DFT results

| Formula | Space group | Method | Remark | Compression modulus [GPa] |
|---|---|---|---|---|
| OsFe₂Pt | P4/mmm, no. 123 | SevenNet-l3i5 (machine-learned potential) | doubtful: it relaxed to a cell whose proportions differ from the given one's by over 8% | 260 |